GGA-PBEsol gives delafossite CuAlO2 (#166) a calculated smallest direct gap of 2.511 eV.